Simulation summary

Formula; System; Theory; Substrate deformation energy E_def,sub [eV]; Adsorbate preparation energy [eV]; Interaction energy between the deformed adsorbate and the deformed surface [eV]; Adsorption energy contribution from nonlocal vdW correlation [eV]; ΔZPE of adsorption [eV]; Largest harmonic wavenumber of the adsorbed species [cm-1]
O2 adsorbed on an α-cristobalite SiO2(101) slab carrying 4.9 F per nm²; coverage 0.61 per nm², intact; r2SCAN+rVV10; 0.00; 0.00; -0.15; -0.09; 0.02; 1619